Task: estimate the r²SCAN result for the H(i)–Nb(Hf) pair in monoclinic hafnia (lowest-energy configuration for each charge state) (remark: not checked against measurements).
Answer: relaxation volume (charge 0) -1.4 Å³, slope of the formation energy with tensile biaxial strain in the (001) plane (charge 0) -25 meV/% and slope of the formation energy with tensile strain under uniaxial stress along [100] (charge 0) 1 meV/%

Q: What does r²SCAN give for the Hf(Si)–F(O) pair in α-quartz silicon dioxide (lowest-energy configuration for each charge state) (remark: not checked against measurements)?
A: The relaxation volume (charge -1, Fermi level at the valence band top) is 30.1 Å³, the relaxation volume (charge -1, Fermi level at the conduction band bottom) is 15.1 Å³, the slope of the formation energy with tensile biaxial strain in the (001) plane (charge -1, Fermi level at the valence band top) is -138 meV/%, the slope of the formation energy with tensile strain under uniaxial stress along [100] (charge -1, Fermi level at the valence band top, minimum over orientations) is -110 meV/% and the slope of the formation energy with tensile strain under uniaxial stress along [100] (charge -1, Fermi level at the valence band top, maximum over orientations) is -1 meV/%.

Q: What does r²SCAN give for the V(Si)–Sb(Si) pair in β-silicon carbide (lowest-energy structure on the migration pathway) (remark: not checked against measurements)?
A: The relaxation volume (charge +1, Fermi level at the valence band top) is -1.4 Å³ and the relaxation volume (charge +1, Fermi level at the conduction band bottom) is -1.8 Å³.

Q: What does DD-r²SCAN give for the Zr(Ga)–Fe(Ga) pair in beta-gallium(III) oxide (lowest-energy configuration for each charge state) (remark: not checked against measurements)?
A: The relaxation volume (charge 0) is 13.2 Å³.

Task: estimate the HSE result for the V(O)–Ga(Zr) pair in monoclinic zirconium dioxide (lowest-energy configuration for each charge state) (remark: not checked against measurements).
Answer: relaxation volume (charge +2, Fermi level at the valence band top) -1.8 Å³ and relaxation volume (charge +2, Fermi level at the conduction band bottom) -3.0 Å³

Task: estimate the HSE result for Hf(Ga) in zincblende gallium(III) arsenide (lowest-energy configuration for each charge state).
Answer: relaxation volume (charge 0) 12.5 Å³, slope of the formation energy with tensile biaxial strain in the (001) plane (charge 0, minimum over orientations) -80 meV/%, slope of the formation energy with tensile biaxial strain in the (001) plane (charge 0, maximum over orientations) -35 meV/%, slope of the formation energy with tensile strain under uniaxial stress along [110] (charge 0, minimum over orientations) -39 meV/% and slope of the formation energy with tensile strain under uniaxial stress along [110] (charge 0, maximum over orientations) -17 meV/%

Q: What does HSE give for the Zn(Si)–Pt(Si) pair in silicon-I (lowest-energy configuration for each charge state)?
A: The relaxation volume (charge -1, Fermi level at the valence band top) is 0.7 Å³, the relaxation volume (charge -1, Fermi level at the conduction band bottom) is 3.6 Å³, the slope of the formation energy with tensile biaxial strain in the (001) plane (charge -1, Fermi level at the valence band top, minimum over orientations) is -41 meV/%, the slope of the formation energy with tensile biaxial strain in the (001) plane (charge -1, Fermi level at the valence band top, maximum over orientations) is 12 meV/%, the slope of the formation energy with tensile strain under uniaxial stress along [110] (charge -1, Fermi level at the valence band top, minimum over orientations) is -77 meV/% and the slope of the formation energy with tensile strain under uniaxial stress along [110] (charge -1, Fermi level at the valence band top, maximum over orientations) is 39 meV/%.

Q: What does HSEsol give for the Sr(La)–Hf(Al) pair in rhombohedral LAO (R-3c) (lowest-energy configuration for each charge state) (remark: rough, as the host's stress is far from linear; not checked against measurements)?
A: The relaxation volume (charge +2, Fermi level at the valence band top) is 17.2 Å³ and the relaxation volume (charge +2, Fermi level at the conduction band bottom) is 13.6 Å³.

Q: What does DD-r²SCAN give for Au(Ge) in rutile germania (P4_2/mnm) (lowest-energy configuration for each charge state) (remark: not checked against measurements)?
A: The relaxation volume (charge -1, Fermi level at the valence band top) is 11.7 Å³ and the relaxation volume (charge -1, Fermi level at the conduction band bottom) is 3.4 Å³.

Task: estimate the r²SCAN result for the Be(Ga)–As(N) pair in α-gallium(III) nitride (lowest-energy configuration for each charge state) (remark: not checked against measurements).
Answer: relaxation volume (charge +1, Fermi level at the valence band top) 8.5 Å³, relaxation volume (charge +1, Fermi level at the conduction band bottom) 14.2 Å³, slope of the formation energy with tensile biaxial strain in the (001) plane (charge +1, Fermi level at the valence band top) -106 meV/%, slope of the formation energy with tensile strain under uniaxial stress along [100] (charge +1, Fermi level at the valence band top, minimum over orientations) -118 meV/% and slope of the formation energy with tensile strain under uniaxial stress along [100] (charge +1, Fermi level at the valence band top, maximum over orientations) 80 meV/%

Task: estimate the r²SCAN result for the F(i)–Ga(In) pair in c-indium(III) oxide (lowest-energy configuration for each charge state) (remark: not checked against measurements).
Answer: relaxation volume (charge 0) -0.9 Å³

Task: estimate the HSE result for the Ge(C)–Be(C) pair in diamond (carbon) (lowest-energy configuration for each charge state).
Answer: relaxation volume (charge -1, Fermi level at the valence band top) 13.1 Å³, relaxation volume (charge -1, Fermi level at the conduction band bottom) 12.2 Å³, slope of the formation energy with tensile biaxial strain in the (001) plane (charge -1, Fermi level at the valence band top) -674 meV/%, slope of the formation energy with tensile strain under uniaxial stress along [110] (charge -1, Fermi level at the valence band top, minimum over orientations) -404 meV/% and slope of the formation energy with tensile strain under uniaxial stress along [110] (charge -1, Fermi level at the valence band top, maximum over orientations) -264 meV/%